Relaxed structures from a DFT study of the step O-SiMe3* + InMe3 → O-InMe2* + SiMe4 (earlier: SiMe3(NMe2) binds at O-H and loses NMe2 as HNMe2) on α-cristobalite SiO2(101) with 4.9 single silanols per nm²

They can include metastable forms, forms that only their symmetry keeps from distorting, and reference structures, such as a clean host or a free molecule. Many lattices were held, and may come from another functional. Learned potentials proposed many of the starting structures, and made any amorphous part.

A slab (2 C, 21 H, 1 In, 64 O and 32 Si atoms), relaxed in r2SCAN+rVV10 with the first 40 atoms held:
120
Lattice="12.8567 0 0 -2.0524 12.6918 0 0 0 21" pbc="T T F"
H 7.08 2.814 4.75
H 3.353 5.987 4.75
H -0.375 9.16 4.75
H 8.755 12.333 4.75
H 1.73 0.184 5.224
H 10.859 3.357 5.224
H 7.132 6.53 5.224
H 3.405 9.703 5.224
O 5.86 1.102 6.082
Si 6.589 2.542 6.105
O 2.133 4.275 6.082
Si 2.862 5.715 6.105
O 11.262 7.448 6.082
Si -0.866 8.888 6.105
O 7.535 10.621 6.082
Si 8.264 12.061 6.105
O 9.266 0.518 6.524
O 5.539 3.691 6.524
O 1.812 6.864 6.524
O 10.942 10.037 6.524
Si 2.254 0.294 6.593
O 0 2.816 6.648
Si 11.383 3.467 6.593
O 9.129 5.989 6.648
Si 7.656 6.64 6.593
O 5.402 9.162 6.648
Si 3.929 9.813 6.593
O 1.675 12.335 6.648
O 2.383 1.84 7.04
O 11.512 5.013 7.04
O 7.785 8.186 7.04
O 4.058 11.358 7.04
Si 5.232 0.017 7.095
Si 1.505 3.19 7.095
Si 10.634 6.363 7.095
Si 6.907 9.536 7.095
O 7.806 2.577 7.164
O 4.078 5.75 7.164
O 0.351 8.923 7.164
O 9.48 12.096 7.164
Si 9.105 1.719 7.605
O 10.407 2.675 7.618
Si 5.377 4.891 7.61
O 6.681 5.846 7.618
Si 1.652 8.07 7.613
O 2.96 9.017 7.614
Si 10.777 11.237 7.603
O -0.776 12.192 7.616
O 5.285 0.65 8.575
O 1.512 3.83 8.575
O 10.645 6.995 8.579
O 6.948 10.179 8.569
O 8.912 1.146 9.107
O 5.173 4.333 9.116
O 1.465 7.56 9.139
O 10.538 10.661 9.091
O 1.7 11.678 9.916
Si 4.552 0.388 9.985
O 0.009 2.199 9.994
Si 0.829 3.599 10.013
O 9.16 5.346 9.998
Si 9.956 6.76 10.013
O 5.474 8.49 9.953
Si 6.247 9.916 9.986
O 3.558 1.629 10.264
O -0.158 4.835 10.344
O 8.94 7.977 10.333
O 5.209 11.119 10.285
Si 11.026 10.877 10.622
Si 9.354 1.357 10.653
Si 5.603 4.524 10.67
Si 1.89 7.801 10.691
O -0.366 10.259 10.832
O 10.824 0.767 10.94
O 7.086 3.948 10.934
O 9.441 2.922 11.039
O 3.366 7.2 10.966
O -1.716 12.449 10.982
O 5.698 0.385 11.145
Si 12.38 1.141 11.135
O 1.99 3.589 11.139
Si 8.637 4.317 11.147
O 5.688 6.088 11.072
Si 4.93 7.509 11.135
O 1.989 9.353 11.124
O 7.382 9.96 11.138
O 11.105 6.784 11.152
Si 1.149 10.753 11.159
Si 4.982 12.228 11.438
Si 3.297 2.687 11.464
Si -0.409 5.947 11.499
Si 8.71 9.097 11.484
O 8.29 0.54 11.574
O 4.561 3.698 11.598
O 0.836 6.972 11.604
O 9.972 10.099 11.584
O 1.325 11.595 12.501
O -0.205 1.808 12.598
O 8.889 5.013 12.602
O 5.247 8.267 12.556
H 3.122 0.886 12.764
O 2.94 1.846 12.811
H 5.026 10.464 12.82
O 4.709 11.384 12.841
H 0.718 1.77 12.893
H 9.802 4.976 12.922
O -0.751 5.208 12.912
H 6.166 8.194 12.862
O 8.34 8.362 12.894
H 8.715 7.486 13.05
H -0.359 4.342 13.07
H 3.374 8.695 14.035
In 2.639 11.308 14.14
H 5.399 1.216 14.167
H 1.61 8.83 14.176
C 2.562 9.21 14.55
C 4.997 0.57 14.949
H 4.058 1.002 15.299
H 2.634 9.009 15.62
H 5.704 0.529 15.778

A slab (2 C, 21 H, 1 In, 64 O and 32 Si atoms), relaxed in rev-vdW-DF2 with the first 40 atoms held:
120
Lattice="12.8567 0 0 -2.0524 12.6918 0 0 0 21" pbc="T T F"
H 7.08 2.814 4.75
H 3.353 5.987 4.75
H -0.375 9.16 4.75
H 8.755 12.333 4.75
H 1.73 0.184 5.224
H 10.859 3.357 5.224
H 7.132 6.53 5.224
H 3.405 9.703 5.224
O 5.86 1.102 6.082
Si 6.589 2.542 6.105
O 2.133 4.275 6.082
Si 2.862 5.715 6.105
O 11.262 7.448 6.082
Si -0.866 8.888 6.105
O 7.535 10.621 6.082
Si 8.264 12.061 6.105
O 9.266 0.518 6.524
O 5.539 3.691 6.524
O 1.812 6.864 6.524
O 10.942 10.037 6.524
Si 2.254 0.294 6.593
O 0 2.816 6.648
Si 11.383 3.467 6.593
O 9.129 5.989 6.648
Si 7.656 6.64 6.593
O 5.402 9.162 6.648
Si 3.929 9.813 6.593
O 1.675 12.335 6.648
O 2.383 1.84 7.04
O 11.512 5.013 7.04
O 7.785 8.186 7.04
O 4.058 11.358 7.04
Si 5.232 0.017 7.095
Si 1.505 3.19 7.095
Si 10.634 6.363 7.095
Si 6.907 9.536 7.095
O 7.806 2.577 7.164
O 4.078 5.75 7.164
O 0.351 8.923 7.164
O 9.48 12.096 7.164
Si 9.106 1.714 7.627
O 10.417 2.676 7.649
Si 5.377 4.886 7.633
O 6.691 5.846 7.649
Si 1.652 8.066 7.636
O 2.97 9.017 7.646
Si 10.778 11.232 7.625
O -0.767 12.193 7.648
O 5.292 0.652 8.589
O 1.518 3.841 8.586
O 10.649 7.005 8.59
O 6.953 10.186 8.581
O 8.897 1.135 9.138
O 10.526 10.646 9.123
O 5.156 4.324 9.15
O 1.446 7.551 9.172
O 1.706 11.655 9.947
Si 4.551 0.383 10.008
O 0.017 2.174 10.005
Si 0.823 3.597 10.029
O 9.163 5.322 10.011
Si 9.948 6.758 10.03
O 5.478 8.467 9.972
Si 6.24 9.913 10.004
O 3.534 1.626 10.273
O 8.904 7.969 10.345
O 5.178 11.114 10.296
O -0.192 4.828 10.353
Si 9.363 1.333 10.692
Si 5.607 4.499 10.714
Si 1.891 7.778 10.735
Si 11.034 10.85 10.664
O -0.354 10.203 10.865
O 10.837 0.711 10.961
O 7.095 3.892 10.961
O 3.37 7.142 10.99
O -1.673 12.428 11.039
O 9.485 2.904 11.098
O 5.727 6.07 11.138
O 5.692 0.402 11.191
Si 12.395 1.122 11.172
O 1.981 3.61 11.177
Si 8.649 4.298 11.186
O 11.093 6.805 11.19
Si 4.937 7.49 11.177
O 2.025 9.333 11.196
O 7.371 9.98 11.178
Si 1.158 10.735 11.213
Si 3.278 2.67 11.503
Si -0.43 5.93 11.537
Si 8.691 9.083 11.524
Si 4.971 12.211 11.483
O 8.297 0.52 11.633
O 9.975 10.075 11.644
O 4.563 3.673 11.662
O 0.835 6.947 11.667
O -0.204 1.817 12.64
O 8.887 5.022 12.646
O 5.233 8.277 12.604
O 1.311 11.599 12.561
H 3.071 0.826 12.771
O 2.89 1.801 12.839
H 4.984 10.401 12.835
H 0.731 1.772 12.94
O -0.802 5.166 12.947
H 6.164 8.205 12.917
O 8.296 8.324 12.933
O 4.697 11.344 12.885
H 9.811 4.979 12.973
H -0.436 4.271 13.077
H 8.646 7.421 13.062
H 3.328 8.681 14.148
H 5.421 1.22 14.187
In 2.622 11.312 14.242
H 1.548 8.834 14.273
C 2.509 9.205 14.658
C 5.029 0.596 15.003
H 4.096 1.043 15.372
H 2.57 9.016 15.738
H 5.764 0.551 15.819

A slab (2 C, 21 H, 1 In, 64 O and 32 Si atoms), relaxed in PBEsol with the first 40 atoms held:
120
Lattice="12.8567 0 0 -2.0524 12.6918 0 0 0 21" pbc="T T F"
H 7.08 2.814 4.75
H 3.353 5.987 4.75
H -0.375 9.16 4.75
H 8.755 12.333 4.75
H 1.73 0.184 5.224
H 10.859 3.357 5.224
H 7.132 6.53 5.224
H 3.405 9.703 5.224
O 5.86 1.102 6.082
Si 6.589 2.542 6.105
O 2.133 4.275 6.082
Si 2.862 5.715 6.105
O 11.262 7.448 6.082
Si -0.866 8.888 6.105
O 7.535 10.621 6.082
Si 8.264 12.061 6.105
O 9.266 0.518 6.524
O 5.539 3.691 6.524
O 1.812 6.864 6.524
O 10.942 10.037 6.524
Si 2.254 0.294 6.593
O 0 2.816 6.648
Si 11.383 3.467 6.593
O 9.129 5.989 6.648
Si 7.656 6.64 6.593
O 5.402 9.162 6.648
Si 3.929 9.813 6.593
O 1.675 12.335 6.648
O 2.383 1.84 7.04
O 11.512 5.013 7.04
O 7.785 8.186 7.04
O 4.058 11.358 7.04
Si 5.232 0.017 7.095
Si 1.505 3.19 7.095
Si 10.634 6.363 7.095
Si 6.907 9.536 7.095
O 7.806 2.577 7.164
O 4.078 5.75 7.164
O 0.351 8.923 7.164
O 9.48 12.096 7.164
Si 9.108 1.717 7.623
O 10.415 2.677 7.637
Si 5.379 4.89 7.629
O 6.689 5.846 7.637
Si 1.653 8.069 7.632
O 2.968 9.016 7.633
Si 10.779 11.235 7.621
O -0.768 12.193 7.636
O 5.29 0.635 8.59
O 1.517 3.828 8.586
O 10.648 6.996 8.588
O 6.947 10.178 8.58
O 8.916 1.161 9.142
O 10.54 10.671 9.126
O 5.175 4.351 9.155
O 1.457 7.583 9.177
Si 4.549 0.383 10.007
O -0.006 2.188 10.008
Si 0.822 3.592 10.028
O 9.145 5.336 10.006
Si 9.945 6.757 10.023
O 5.456 8.481 9.97
Si 6.233 9.914 10.001
O 1.679 11.674 9.963
O 3.553 1.641 10.255
O -0.173 4.837 10.344
O 8.916 7.977 10.33
O 5.186 11.122 10.29
Si 9.339 1.369 10.705
Si 5.581 4.537 10.727
Si 1.864 7.816 10.746
Si 11.004 10.882 10.677
O -0.384 10.266 10.921
O 10.812 0.784 11.024
O 7.071 3.971 11.021
O 3.344 7.217 11.04
O 9.423 2.935 11.118
O -1.734 12.454 11.062
O 5.688 0.396 11.183
Si 12.376 1.165 11.197
O 1.976 3.593 11.173
Si 8.631 4.346 11.206
O 5.661 6.102 11.16
O 11.089 6.797 11.178
Si 4.914 7.538 11.196
O 1.966 9.365 11.22
O 7.365 9.974 11.166
Si 1.133 10.779 11.24
Si 3.279 2.665 11.49
Si -0.433 5.93 11.524
Si 8.682 9.078 11.508
Si 4.967 12.212 11.475
O 8.278 0.533 11.624
O 9.949 10.083 11.637
O 4.542 3.687 11.653
O 0.814 6.962 11.66
O -0.165 1.873 12.644
O 8.924 5.09 12.642
O 5.258 8.34 12.6
O 1.324 11.654 12.577
H 3.077 0.793 12.731
O 2.89 1.776 12.81
H 4.957 10.393 12.809
H 0.788 1.826 12.896
H 9.869 5.059 12.919
O -0.815 5.155 12.921
H 6.208 8.277 12.866
O 8.272 8.304 12.9
O 4.692 11.345 12.872
H -0.472 4.245 13.024
H 8.59 7.382 12.995
H 1.717 8.802 14.127
In 2.652 11.331 14.224
H 3.501 8.749 14.275
H 4.385 1.306 14.65
C 2.586 9.242 14.64
H 6.08 0.82 14.991
C 5.022 0.543 15.12
H 2.494 9.074 15.724
H 4.801 0.492 16.198
